First-principles data

| Formula | Space group | Case | Functional | Remark | Result |
|---|---|---|---|---|---|
| InAlAsSb(11-20) | R3m | 5.8-Å-thick slab | DFT (PBEsol) | doubtful: the cell's symmetry or starting geometry may have kept it from a lower structure | mean nearest-neighbour distance 2.660 Å; separation of the film's two opposite outermost atomic planes 4.799 Å; shortest interatomic distance 2.475 Å |
| CaGeSi(11-20) | R3m | 3.9-Å-thick slab | DFT (PBE) | - | mean nearest-neighbour distance 2.563 Å; separation of the film's two opposite outermost atomic planes 2.245 Å; shortest interatomic distance 2.375 Å |
| CoCu2 | I4/mmm | (001) surface, 22.5 Å film | DFT (PBE) | - | mean nearest-neighbour distance 2.497 Å; separation of the film's two opposite outermost atomic planes 20.55 Å; shortest interatomic distance 2.497 Å |
| ZrTiSi2(010) | Pmc2_1 | 5.2-Å-thick slab | DFT (PBE) | - | mean nearest-neighbour distance 2.525 Å; separation of the film's two opposite outermost atomic planes 4.236 Å; shortest interatomic distance 2.403 Å |
| CoNiB2 | Pmn21 | (100) surface, 8.9 Å film | DFT (PBEsol) | - | mean nearest-neighbour distance 1.922 Å; separation of the film's two opposite outermost atomic planes 7.378 Å; shortest interatomic distance 1.774 Å |
| ScNbGa2 | - | (110)-oriented slab, roughly 8 Å in thickness, outermost Nb sites occupied by Ta | DFT (PBEsol) | - | mean nearest-neighbour distance 2.802 Å; z_max − z_min of the atomic positions 6.530 Å; distance from a substituted site to the nearest host atom in the film 2.727 Å |
| MnP-type NiSi | Pnma | (001) surface, 5.6 Å film | DFT (PBE) | - | mean nearest-neighbour distance 2.257 Å; separation of the film's two opposite outermost atomic planes 4.211 Å; shortest interatomic distance 2.242 Å |
| CaI2(001) | Pnnm | 9.1-Å-thick slab | DFT (r2SCAN) | - | mean nearest-neighbour distance 3.040 Å; separation of the film's two opposite outermost atomic planes 7.362 Å; shortest interatomic distance 3.007 Å |
| Ag2CuSb(010) | Pmn2_1 | 10.3-Å-thick slab | DFT (PBEsol) | - | mean nearest-neighbour distance 2.738 Å; separation of the film's two opposite outermost atomic planes 8.725 Å; shortest interatomic distance 2.656 Å |
| anti-NiAs-type NbN(10-10) | - | 5.1-Å-thick slab | DFT (PBEsol) | - | mean nearest-neighbour distance 2.115 Å; separation of the film's two opposite outermost atomic planes 3.781 Å; shortest interatomic distance 2.100 Å |
| CoPd(100) | Pmmn | 6.6-Å-thick slab | DFT (PBEsol) | - | mean nearest-neighbour distance 2.427 Å; separation of the film's two opposite outermost atomic planes 5.307 Å; shortest interatomic distance 2.361 Å |
| WSSe | P3m1 | sheet, 4 layers | r2SCAN+D3(BJ) | - | mean nearest-neighbour distance 2.450 Å; z_max − z_min of the atomic positions 22.30 Å; mean interlayer distance 6.337 Å |
| monoclinic Cu2SnS3(010) | - | 5.6-Å-thick slab | DFT (LDA) | - | mean nearest-neighbour distance 2.243 Å; separation of the film's two opposite outermost atomic planes 4.088 Å; shortest interatomic distance 2.189 Å |
| Cu3Si(100) | I4/mmm | 5.4-Å-thick slab | DFT (PBEsol) | - | mean nearest-neighbour distance 2.472 Å; separation of the film's two opposite outermost atomic planes 3.598 Å; shortest interatomic distance 2.445 Å |
| Ga4AlAs5(100) | Imm2 | 4.0-Å-thick slab | DFT (r2SCAN) | - | mean nearest-neighbour distance 2.388 Å; separation of the film's two opposite outermost atomic planes 2.479 Å; shortest interatomic distance 2.385 Å |
| Cd4S3Se | Cm | (010) surface, 8.5 Å film | DFT (PBE) | - | mean nearest-neighbour distance 2.517 Å; separation of the film's two opposite outermost atomic planes 7.035 Å; shortest interatomic distance 2.464 Å |